Formula; Case; Theory; Remark; Result
boron–aluminum neutral-atom pair in isolation; energetically lowest electronic state obtained; scalar-relativistic r2SCAN; -; "highest occupied orbital energy (0.07 Å apart) -9.90 eV; highest occupied orbital energy (0.1 Å apart) -9.54 eV; highest occupied orbital energy (0.125 Å apart) -9.39 eV; highest occupied orbital energy (0.15 Å apart) -9.30 eV; highest occupied orbital energy (0.2 Å apart) -9.11 eV; highest occupied orbital energy (0.25 Å apart) -6.43 eV"
W(110) (clean surface); "tetrakis(tert-butoxo)hafnium adsorbed on a full inhibitor layer of pyridine (bound by pyridine → C5H4N* + ½ H2; 4.7 per nm²), less one molecule per cell,, A = 1.48 nm² per cell"; r2SCAN+rVV10; -; "shortest distance from the molecule's Hf to an inhibitor's H 3.33 Å; height of the precursor's Hf above the undisturbed layer's top heavy atom 3.6 Å; net Bader charge of the adsorbed molecule -0.01 e"
gas-phase dissociation GaMe(iPr) → GaMe + iPr; -; B2GP-PLYP-D3(BJ)//ωB97X-D3(BJ); not checked against measurements; bond dissociation energy at 0 K 1.04 eV
pristine RuAl(110); Ga atom (bonded to 2 C, and to 2 Ru and Al of the surface) of intact adsorbed GaEt3, coverage 1.00 × 10¹⁴ cm⁻²; r2SCAN ΔSCF on r2SCAN+rVV10 geometries; "its lab check passed, but had no case like this; partly dissociated, with a bond stretched by over 18%; its calibration, in a metal, may not carry over; at best metastable, as a reacted form is lower"; core-level Ga 2p3/2 binding energy (from the Fermi level, calibrated to one measured line) 1116.15 eV